First-principles data

Formula  Symmetry  System  Theory  Remark  Work function [eV]
CoPt2Ni2Si4  -  (11-20) film, about 8 Å thick, with Ru for the outermost Co  DFT-PBEsol  -  4.98
VNi5  C2/m  (110) surface, 12.5 Å film  HISS  -  4.73
WPt5Zn4  P4/mmm  (101) surface, 11.0 Å film  DFT-r2SCAN  -  4.60
CoCu2Al4  -  (100) film, about 12 Å thick (on the ordered crystal's own axes)  DFT-r2SCAN  -  4.19
trigonal AgPt2Mg6  P-3m1, no. 164  (10-10) surface, 15.9 Å film  HSE12  -  3.37
cubic CoMnNbHf  F-43m, no. 216  (110) surface, 8.7 Å film  DFT-HSE06  -  4.28
monoclinic Hf3Co2Ge4  C2/m, no. 12  (010) surface, 6.0 Å film  DFT (LDA)  -  4.46
tetragonal CuAg3  P4/nmm, no. 129  (100) surface, 4.3 Å film  DFT-HSE06  -  4.14
tetragonal Nb2TaC3  P4/nmm, no. 129  (100) surface, 9.4 Å film  DFT-PBEsol  -  3.93
Y4Al2O  -  (100) film, about 11 Å thick (on the ordered crystal's own axes), with Sc for the outermost Y  DFT-PBEsol  -  3.13
orthorhombic PtV2  Fmmm, no. 69  (001) surface, 11.7 Å film  DFT (LDA)  -  5.11
tetragonal Ga10PdSr2  I4/mmm, no. 139  (101) surface, 12.9 Å film  SG4  -  3.85
cubic AlIrTaLi  F-43m, no. 216  (110) surface, 19.4 Å film  EV93  -  3.35
orthorhombic Cu2SiTe3  Fdd2, no. 43  (010) surface, 6.2 Å film  DFT-PBEsol  -  4.96
MnNi2Ga3  P4/mmm  (110) surface, 7.7 Å film  DFT-r2SCAN  -  4.65
triclinic CuWO4  P-1  (100) surface, 4.6 Å film  AM05  not the ground state; doubtful  4.70
tetragonal NbTa2TiC4  I-4m2, no. 119  (100) surface, 8.8 Å film  HSE12s  -  3.47
rhombohedral Cu2NiCo  R-3m, no. 166  (11-20) surface, 3.7 Å film  DFT-PBEsol  -  4.59
monoclinic Sn2Au3Sb2  C2/m, no. 12  (110) surface, 8.1 Å film  vdW-DF3-opt1  -  4.57
tetragonal disilicon carbide  I41/amd, no. 141  (110) surface, 5.7 Å film  DFT (LDA)  -  5.08
rhombohedral Zn2Au2Pd  R-3m, no. 166  (10-11) surface, 10.8 Å film  DFT-r2SCAN  -  4.22
Cr3CAs  Cmcm  (110) surface, 11.2 Å film  DFT-r2SCAN  not the ground state; doubtful  4.13
Po  Pm-3m  (110) surface, 11.7 Å film  HSE12s  -  4.59
GaCoMnNb  -  (110) surface slab, about 10 Å thick, with Rh for the outermost Co  DFT-r2SCAN  doubtful  4.49
tetragonal WTa5  P4/mmm, no. 123  (110) surface, 4.6 Å film  DFT (LDA)  -  4.39
orthorhombic BiCuO3  Pnma, no. 62  (100) surface, 9.9 Å film  HISS  -  5.80
ScHfAg  Pnma  (001) surface, 18.1 Å film  r2SCAN+SOC  -  3.80
cubic ZnCoRhTa  F-43m, no. 216  (110) surface, 6.4 Å film  DFT (LDA)  -  4.68
orthorhombic Al2GaRu3  Cmmm, no. 65  (010) surface, 12.6 Å film  DFT-r2SCAN  -  4.81
tetragonal Al5Ag4  I4/mmm, no. 139  (100) surface, 4.3 Å film  DFT-HSE06  -  4.27
TaW2Mo  F-43m  (110) surface, 11.2 Å film  DFT-PBEsol  -  4.74
Li2TeI6  -  neutral Li-on-Te antisite in a sheet, 63-atom cell  DFT-PBEsol  -  6.18